Ca₂NiMnO₆ [No. 146]; r2SCAN+U (remark: the magnetic order is undecided); net moment 0.30 μB per atom
TiZn [No. 227]; r²SCAN; net moment 0.97 μB per atom
Rb₂MgNiCl₆ [No. 164]; r2SCAN+rVV10; net moment 0.00 μB per atom
(SBrF2)(BF4) [P1]; r2SCAN+D4; net moment 0.00 μB per atom
MgMn₅As₄ [No. 164]; r²SCAN; net moment 0.00 μB per atom
KBa₂Cu₃As₃ [No. 189]; r2SCAN+rVV10; net moment 0.00 μB per atom
NaLaTe₄ [No. 125]; r2SCAN+rVV10; net moment 0.00 μB per atom
AgF4 [R-3m]; PBE; net moment 0.05 μB per atom
Ga₄Se₅S [No. 1]; r²SCAN; net moment 0.00 μB per atom
Pd₂BeSi [No. 4]; r²SCAN; net moment 0.00 μB per atom
PbNi2F6 [R32]; r²SCAN; net moment 0.00 μB per atom
LiMgPt₂ [No. 139]; r²SCAN; net moment 0.00 μB per atom